First-principles data

We ran r²SCAN on Ba2La2Nd2Mg3HfTa2O18 in P21/c (temperature: 600) and found that its isotopically pure average lattice thermal conductivity at 600 K (r2SCAN, BTE) is 1.45 W/mK, its four-phonon (4ph) share of scattering among the phonons responsible for heat transport at 600 K from the Peierls–Boltzmann equation in r2SCAN is 13.6 % and its phonon mean free path at 50% cumulative lattice thermal conductivity at 600 K (BTE, r2SCAN) is 18.6 nm.